Rh2MnTa (space group #123) / LDA / density of states within about 0.2 eV of the Fermi level 0.807 states/eV per atom / mean Fermi velocity 4.427 10⁵ m/s / spin polarisation near the Fermi level -27.29 % / largest spin moment on one atom 2.030 μB
CrPbF6 (space group #166) / r2SCAN (remark: doubtful: the run may have ended in a false, metastable or unconverged electronic or spin state) / calculated band gap 0.0 eV
Na4Cl3Br (space group Pm-3m) / r²SCAN+D3(BJ)-ATM / static dielectric constant 6
MoTi3 (space group #71) / EAM (force field) / shear modulus (Hill average) 52.66 GPa / Young's modulus (Hill average) 139.6 GPa / Poisson's ratio (Hill average) 0.325 / longitudinal speed of sound in a polycrystal 5.914 km/s / transverse speed of sound in a polycrystal 3.011 km/s / elastic Debye temperature 389.8 K [expt.: Ti0.75Mo0.25 (alloy, bcc (β), Im-3m): Debye temperature = 320 K (calorimetric, low-temperature specific heat)]